According to r2SCAN, GaN (P63mc) with Al on 2.78% of the Ga sites (1.2×10²¹ cm⁻³) (periodic array of neutral dopants, at the undoped r2SCAN lattice, no spin-orbit coupling) (remark: not checked against measurements) has a free-carrier-to-dopant ratio n_free/N_dop (carriers in host bands) of 0.00.
According to r2SCAN on r2SCAN+rVV10 geometries, Se-doped 2H-MoTe2 (P63/mmc, 6.25% of Te sites substituted, 1.6×10²¹ cm⁻³) (bulk layered host at its undoped r2SCAN+rVV10 lattice constants, regularly spaced neutral dopants, without spin-orbit effects) (remark: not checked against measurements) has a free-carrier-to-dopant ratio n_free/N_dop (carriers in host bands) of 0.00.